Calculated properties

a free-standing (111) film of 6 cation layers cut from polar orthorhombic (Pca21) Hf0.5Zr0.5O2, polar axis c, Hf and Zr in alternate planes, bare | PBEsol on r2SCAN+rVV10 geometries (remark: not checked against measurements; includes the effect of the field from its faces' net charge) | slab energy in excess of the bulk crystal divided by the total area of both surfaces: 1.380 J m⁻² | excess energy over the monoclinic bulk crystal (space group P21/c): 381.0 meV per cation
Pca2_1 ZrO2 (111) slab in vacuum (3 cation layers), polar axis c, bare | one-shot HSE06 on r2SCAN+rVV10 orbitals and geometries (remark: not checked against measurements; includes the effect of the field from its faces' net charge) | slab energy in excess of the bulk crystal divided by the total area of both surfaces: 1.193 J m⁻² | excess energy over the monoclinic bulk crystal (space group P21/c): 630.1 meV per cation